compound & symmetry & system & functional & remark & formation enthalpy [eV atom⁻¹] & measured \\
\hline
potassium tetrabromopalladate(II) & P4/mmm & - & DFT (LDA) & doubtful: it includes the strain energy of another functional's geometry & -1.41 & formation enthalpy = -908.8 kJ/mol \\
PtAu & P-6m2 & - & DFT-PBEsol & - & 0.05 & - \\
ordered Sn₀.₅Ge₀.₂₅Si₀.₂₅O₂ & Cmm2 & - & DFT-PBE & doubtful: it includes the strain energy of another functional's geometry & -1.78 & - \\
ordered PdGe₀.₂₅Si₀.₇₅ & Pm & - & DFT-PBEsol & - & -0.59 & - \\
Al₂CoRu & P4/mmm & - & DFT-PBE & doubtful: it includes the strain energy of another functional's geometry & -0.56 & - \\
InAgCs₂Br₂Cl₄ & I4/mmm & - & DFT-PBEsol & - & -1.39 & - \\
PtSnS₄ & C2/m & sheet, 1 layer & MS2 & doubtful: it includes the strain energy of another functional's geometry & -0.44 & - \\
ordered Mg₀.₂₅Cd₀.₅Zn₀.₂₅S & I4̄ & - & PET-OMat-S (machine-learned potential) & - & -0.88 & - \\
Sn₂TiS₆ & C2/m & - & PBE+D3(BJ) & - & -0.79 & - \\
Ga₄Ba₇As₉ & Pmmn & - & DFT-r2SCAN & doubtful: it includes the strain energy of another functional's geometry & -1.11 & - \\
ZrSnS2Se2 & Pm & - & DFT (LDA) & doubtful: it includes the strain energy of another functional's geometry & -0.96 & - \\
scandium(III) telluride & R3̄m & - & PBE+D2 & doubtful: it includes the strain energy of another functional's geometry & -1.15 & - \\
SnPbCs₂I₆ & P4/mmm & - & DFT-PBEsol & - & -1.16 & - \\
ordered Sn₀.₅Ge₀.₅Sc₂Te₄ & C222 & - & PET-MAD-S 1.6 (machine-learned potential) & - & -0.98 & - \\
CoScSi & Fmmm & - & PET-OMat-S (machine-learned potential) & - & -0.38 & - \\
ordered InTe₀.₅S₀.₅ & - & sheet & RPBE & doubtful: it includes the strain energy of another functional's geometry & -0.42 & - \\
cadmium antimonide & Pbca & - & DFT-r2SCAN & doubtful: it includes the strain energy of another functional's geometry & -0.08 & formation enthalpy = -15.1 kJ/mol (298 K) \\
SnSb₂Se₂Te₂ & R3m & - & rVV10 & - & -0.25 & - \\
Na₂H₆SeSO₁₀ & P1 & - & DFT (LDA) & doubtful: it includes the strain energy of another functional's geometry & -1.46 & - \\
ordered Mg₀.₂₅Zn₀.₇₅O & R3m & - & DFT-PBEsol & - & -1.76 & - \\
LiNaS₃ & Cmc2₁ & - & MACE-MPA-0 (machine-learned potential) & - & -0.69 & - \\
ordered Ga₀.₅Al₀.₅P & P3m1 & - & DFT-PBE & - & -0.52 & - \\
GeSb₂Se₂Te₂ & R3m & sheet, 1 layer & DFT-r2SCAN & doubtful: it includes the strain energy of another functional's geometry & -0.12 & - \\
Ta₂HfC₃ & P3̄m1 & - & DFT-PBE & - & -0.80 & - \\